First-principles data

Calculations on an Ir5 Rh4(001) slab (Immm, No. 71) (11.4 Å thick layer) with r2SCAN+SOC (remark: doubtful: it includes the strain energy of another functional's geometry) yield a surface energy γ of 3.02 J m-2.

With r2SCAN meta-GGA, we obtain for a neutral Cu vacancy in CuIn4 (C2/m) (30-atom cell) a DOS within ~0.4 eV of EF of 0.394 states/eV per atom.

With vdW-DF2, we obtain for Sn_S (site 8 of 8) in S1 Zn1 (P3m1, No. 156) (1 in every 24 substituted) (remark: doubtful) a net spin magnetic moment per cell of 0.113 Bohr magnetons and a maximum atom-resolved spin moment of 0.030 Bohr magnetons.

Calculations on Li_Mg in La1 Mg4 Y1 (F-43m, No. 216) (1 in every 32 substituted) with HSE06 hybrid DFT yield a substitutional energy of 0.24 eV.

Calculations on an As2 Cr1 La1(11-20) slab (R-3m, No. 166) (4.0 Å thick layer) with r2SCAN+rVV10 yield a surface energy γ of 1.13 J m-2.

With r2SCAN meta-GGA, we obtain for As3 La8 P1 Se4 (R-3m, No. 166) a length of lattice vector a of 8.670 angstrom and a c-axis lattice parameter of 21.34 angstrom.

Calculations on a B4 Ba1 Pt4(001) slab (I4/m, No. 87) (3.5 Å thick layer) with HISS yield a work function φ of 3.70 eV.

With DFT (PBEsol), we obtain for the (100) surface of CaBe2N2 (I4/mcm) (11.1 Å film) a surface energy γ of 2.59 J m-2.

Calculations on an Ir8 Mo1(100) slab (I4/mmm, No. 139) (16.3 Å thick layer) with PET-MAD-S 1.6 (machine-learned potential) yield a surface energy γ of 3.08 J m-2.

With HSE06 hybrid DFT, we obtain for Au1 Br7 Cs2 (I4/mmm, No. 139) (remark: doubtful) a hole effective mass (harmonic mean over directions) of 0.937 mₑ.

Calculations on Mo8 Ta1 W2 (C2/m, No. 12) with EAM (force field) yield a lowest zone-centre optic mode frequency (negative when imaginary) of 126.5 cm^-1.

With r2SCAN meta-GGA, we obtain for a Bi3 Sr2(001) slab (Pnna, No. 52) (6.6 Å thick layer) an average nearest-neighbor distance of 3.215 angstrom, a vertical distance between the film's topmost and bottommost nuclei of 5.594 angstrom and a separation of the closest pair of atoms of 2.924 angstrom.